First-principles data

| compound | symmetry | method | remark | result |
|---|---|---|---|---|
| tetragonal Li2ScGaS4 (lithium scandium gallium sulfide) | I-4, No. 82 | AM05 | doubtful | harmonic average of the effective mass of holes over crystal directions 1.637 mₑ |
| rhombohedral KLaSeTe | R3m, No. 160 | DFT-r2SCAN | - | harmonic average of the effective mass of holes over crystal directions 0.629 mₑ |
| tetragonal Cs2PbCl2Br2 | I4/mmm, No. 139 | DFT-r2SCAN | - | harmonic average of the effective mass of holes over crystal directions 0.413 mₑ |
| Ra3Sr3S5O | Cm | DFT-PBEsol | - | harmonic average of the effective mass of holes over crystal directions 0.632 mₑ; Hill shear modulus 21.49 GPa; isotropic Young's modulus in the Voigt–Reuss–Hill (VRH) scheme 52.75 GPa; maximum zone-centre phonon frequency ω_max of the modelled cell 254.1 cm⁻¹; mixing energy relative to RaSrS2 and RaSrO2 in the R-3m structure 55.84 meV per atom; ν (Hill average) 0.227 |
| Zn4Se3Te | Cm | DFT-r2SCAN | - | harmonic average of the effective mass of holes over crystal directions 0.316 mₑ |
| orthorhombic Ca2CdTe2S | Immm, No. 71 | DFT-r2SCAN | - | harmonic average of the effective mass of holes over crystal directions 0.483 mₑ |
| trigonal SrMgPCl | P3m1, No. 156 | DFT-PBEsol | - | harmonic average of the effective mass of holes over crystal directions 0.543 mₑ; Hill shear modulus 21.53 GPa; isotropic Young's modulus in the Voigt–Reuss–Hill (VRH) scheme 55.72 GPa; elastic modulus C11 86.94 GPa; elastic modulus C12 23.68 GPa |
| InAl3P2SbAs | Amm2 | MS0 | - | harmonic average of the effective mass of holes over crystal directions 0.214 mₑ |